First-principles data

cubic GaAs, W at an interstitial site, charge +2, spin 1, about C3v symmetry, nucleus: As with 4 Ga at 2.50 to 2.53 Å and 1 W at 2.78 Å, 2.78 Å from the atom with the most spin, mean of 3 alike by HSE06 hybrid DFT (remark: the isotropic part lacks core polarization; in a test radical the isotropic part was over 25% off the all-electron value) => ⁷⁵As isotropic hfcc 2.54 MHz, axial component T of the As-75 hyperfine tensor (A∥ = a_iso + 2T) 17.2 MHz